ZnYPS, 2D sheet | DFT-PBEsol | E_vac − E_CBM: 5.13 eV
Al2Co3Nb (110) surface (P4/mmm, no. 123), film thickness 7.8 Å | DFT-r2SCAN | WF: 4.58 eV
NbW (Cmmm), (010) surface, 6.8 Å film | LDA+SOC | WF: 4.91 eV
Sn2GeCl8 (P2_1/c, no. 14) | r²SCAN+rVV10 | average volume per atom: 25.8 A^3/atom
Si2CGe (Fmm2, no. 42) | DFT-r2SCAN | lattice parameter a: 3.495 Å | lattice constant b: 8.844 Å | c: 8.465 Å | mass per unit volume: 3.575 g/cm3 | mean nearest-neighbour distance: 1.958 Å | minimum atomic pair distance r_min: 1.924 Å
face-centered tetragonal In, substitutional lithium, 1 out of 32 | DFT-PBEsol | ⟨dNN⟩ (dopant site, 12-fold coordination): 3.235 Å | relative change in mean atomic volume: -1.242 %
CrTiHfN3 (P3m1), neutral Hf vacancy, 24-atom cell | DFT-r2SCAN (remark: not the ground state) | density of states N(E) averaged over approximately EF ± 0.4 eV: 0.252 states/eV per atom | spin polarization near the Fermi level: -11.66 % | maximum site-projected spin moment: 2.489 μB
Zn4Ca4As3PH4 (Cm, no. 8) | evGW0@r²SCAN | calculated band gap: 1.97 eV
Na2HOBr (P21/m), (010) surface, 5.6 Å film | DFT-PBEsol | calculated direct band gap: 2.958 eV
SnNb6S8 (P-3, no. 147), neutral oxygen interstitial, 30 atoms/cell | DFT-PBEsol | density of states N(E) averaged over approximately EF ± 0.4 eV: 0.286 states/eV per atom
Ag3Rb3As2 (R-3m, no. 166) | DFT-PBEsol | E_f: -0.32 eV/atom
LaSc5Al4 (P4/mmm) | vdW-DF3-opt1 | density of states N(E) averaged over approximately EF ± 0.4 eV: 0.719 states/eV per atom
TaIrGe (Pnma) | DFT-r2SCAN | E_f: -0.50 eV/atom
ThCr2Si2-type Ir2GdSi2, zinc dopant on a silicon site, 1 out of 10 | DFT-r2SCAN (remark: not the ground state) | density of states N(E) averaged over approximately EF ± 0.4 eV: 0.306 states/eV per atom | spin polarization near the Fermi level: 0.20 % | net μ_spin per cell: 35.27 μB | maximum site-projected spin moment: 7.076 μB
SnCaBa (010) surface (Pnma, no. 62), film thickness 7.9 Å | HISS | ionization potential (IP): 3.28 eV
PtSnS4 (P3m1, no. 156), neutral tin self-interstitial, 24 atoms/cell | r²SCAN+rVV10 | calculated largest energy gap near the Fermi level: 0.343 eV | calculated E_LUMO − E_HOMO: 0.000 eV
ZnBeTe2, (010) thin film, ~8 Å thick ({11-20} of the parent hexagonal lattice) | DFT-r2SCAN | E_vac − E_CBM: 3.01 eV
Sc9Mg3O2 (P-3m1, no. 164), copper dopant on a magnesium site (site 2 of 2), 1 out of 6 | DFT-r2SCAN | density of states N(E) averaged over approximately EF ± 0.4 eV: 0.844 states/eV per atom
ZnIrBa2O6 (Fm-3m, no. 225) | SevenNet-l3i5+D3(BJ) (machine-learned potential) (remark: not the ground state) | bulk elastic modulus: 128 GPa
NiIrFeNb (Pmmm, no. 47), lithium dopant on a nickel site, 1 out of 8 | DFT-r2SCAN | ΔE_sub: 1.06 eV
rutile SnO2 (P4_2/mnm, no. 136), chromium dopant on a tin site, 1 out of 8 | DFT-HSE06 (remark: doubtful) | calculated largest energy gap near the Fermi level: 2.248 eV [lab value: undoped SnO2 (rutile, P42/mnm): band gap = 3.5 eV]
H4Pb2CuO4Cl2 (P4mm, no. 99), bromine dopant on a chlorine site (1-fold site), 1 out of 4 | WC (remark: doubtful: it includes the strain energy of another functional's geometry) | ΔE_sub: 0.36 eV
VNbS5 (P2_1/m, no. 11), 2D sheet, number of layers: 2 | r²SCAN+D3(BJ)-ATM | cleavage energy Ecl: 0.35 J m-2
Cs2SeF4Cl2 (I4/m, no. 87) | HISS+SOC | calculated direct band gap: 4.314 eV | hole eff. mass (directional harmonic avg.): 3.403 m_0
AlGa3Ni3Pd (R3, no. 146) | WC | density of states N(E) averaged over approximately EF ± 0.4 eV: 0.363 states/eV per atom
Ni2Pt3Co (010) surface (Cmmm, no. 65), film thickness 11.4 Å | DFT-r2SCAN | net magnetic moment μ: 0.84 Bohr magnetons per atom
AgLuCs2F6 (110) surface (Fm-3m, no. 225), film thickness 12.9 Å | WC | ionization potential (IP): 5.79 eV
Sc2BaS3 (11-20) surface (P-3m1, no. 164), film thickness 7.6 Å | SevenNet-0 (machine-learned potential) | E_surf: 0.48 J m-2
Al3Mg9Ba (P-1, no. 2), neutral magnesium self-interstitial, 26-site supercell, all Δμ = 0 relative to the elemental phases | PET-OMAD-S (machine-learned potential) | defect formation enthalpy ΔHf: 1.53 eV
VCr (Imma), (110) surface, 7.0 Å film | PET-OMat-S (machine-learned potential) | E_surf: 3.11 J m-2
3R beta-CuCNS (R3m), Pt substituting for Cu, 1 in 8 | PET-OMat-S (machine-learned potential) | ΔE_sub: 1.74 eV
tetragonal GaAgS2 (110) surface, film thickness 16.0 Å | DFT-r2SCAN | E_vac − E_CBM: 4.21 eV